First-principles data

According to r²SCAN molecular dynamics, the recoil ejection of HfBr from the surface of initially bare amorphous HfO2, then modified (O replaced by 2 Br: 2.5 per nm²) (kick along the outward normal to the group HfBr as a whole with ligands that it shared with its neighbours, which has 3 Hf-O, 3 Hf-Br and 1 Br-Hf bonds to the surface and whose Hf lies 1.62 Å below the highest atom, 1.19 nm² cell at 0 K, one trajectory after a recoil of 20.29 eV, the departing fragment being the kicked atoms with any ligands that hung on them, less any that have broken away) (remark: a learned potential made the glass) has a magnetic moment within the departing fragment's atomic spheres (at 132.77 fs) of 0.00 μB, a magnetic moment within the departing fragment's atomic spheres (at 168.73 fs) of 0.00 μB, a magnetic moment within the departing fragment's atomic spheres (at 207.73 fs) of 0.00 μB and a magnetic moment within the departing fragment's atomic spheres (at 249.72 fs) of 0.00 μB. According to RPBE//rev-vdW-DF2, the reaction SiH2I2* → SiHI2* + H* on Si-terminated PtSi(011) (axes b < a < c) precovered with 3.8 CH3 per nm² (slab area 1.58 × 10⁻¹⁴ cm² per cell) has a reverse activation barrier from the separately adsorbed products of 1.34 eV.